Simulation summary

With SevenNet-0 (machine-learned potential), we obtain for a (100)-oriented surface of AlInO3 (C2/m) (12.8 Å thick) a surface energy of 0.38 J/m².

With DFT-r2SCAN, we obtain for a (110)-oriented surface of N2OSi2 (Cmc2_1) (14.2 Å thick) a surface energy of 2.05 J/m².

With DFT (LDA), we obtain for a (010)-oriented surface of Hf3N5Zr2 (Immm) (6.8 Å thick) (remark: doubtful: it includes the strain energy of another functional's geometry) a surface energy of 1.98 J/m².

With DFT (LDA), we obtain for the (001) surface of HfZrO4 (P21/c) (10.8 Å film) (remark: doubtful: it includes the strain energy of another functional's geometry) a surface energy of 1.61 J/m².

With MACE-MPA-0 (machine-learned potential), we obtain for a (0001)-oriented surface of hcp Cd (5.6 Å thick) a surface energy of 0.22 J/m². In the lab, Cd (phase not stated) shows a mean surface energy of 0.67 J/m² (573 K).

Calculations on a (110)-oriented surface of B1 OZn (10.7 Å thick) with WC (remark: doubtful: it includes the strain energy of another functional's geometry) yield a surface energy of 1.63 J/m².

With rSCAN, we obtain for a (0001)-oriented surface of Pt2Si3 (P6_3/mmc) (18.2 Å thick) (remark: doubtful: it includes the strain energy of another functional's geometry) a surface energy of 1.22 J/m².

With r²SCAN+SOC, we obtain for a (100)-oriented surface of MoSi6W2 (C2/m) (11.7 Å thick) (remark: doubtful: it includes the strain energy of another functional's geometry) a surface energy of 2.60 J/m².